DFT results

GaInN2 (space group R-3m) was studied in DFT-PBEsol (remark: without LO-TO splitting), where its top zone-centre optical mode equals 562 cm⁻¹.